Computed values

Q: What does ωB97M-V/SMD//B3LYP-D4 with no outer waters give for [Cu(H3SiO4)(OH)(H2O)3](aq) (square pyramidal, doublet, ligand bound by 1 O, protonated at O ×3; ligand, in any protonation state: silicate)?
A: The Cu-O(ligand) bond order (Wiberg) is 0.26, the Cu-OH bond order (Wiberg) is 0.30, the lowest Cu–H2O bond order (Wiberg) is 0.06 and the maximum Cu–OH₂ Wiberg bond index is 0.15.